Calculated properties

Calculations on triclinic InSnS$_{2}$ (indium tin sulfide) in P-1, No. 2 with r2SCAN+rVV10 yield a V/N of 25.4 Å³/atom.